Q: What does r²SCAN+rVV10 give for TlBa₆I₅ (C2/m)?
A: The plasma frequency is 2.50 eV, the rms Fermi velocity is 5.04 ×10⁵ m/s, the resistivity times mean free path is 40.5 ×10⁻¹⁶ Ω m², the lowest plasma frequency is 2.33 eV, the highest plasma frequency is 2.58 eV and the resistivity times mean free path along best axis is 37.8 ×10⁻¹⁶ Ω m².